Compound; Space group; Case; Functional; Result
alpha-CsPbCl3; -; +2% axial strain in the [110] direction; LDA; "E(ε) − E(0) 0.685 meV per atom; longitudinal stress in uniaxial tension (+) or compression (−) 0.335 GPa"
Mo1 O8 V2; Cmm2; (010) in-plane biaxial strain of -1%; PET-OMAD-S (machine-learned potential); "E(ε) − E(0) 1.406 meV per atom; average in-plane stress (tensile positive) -1.777 GPa"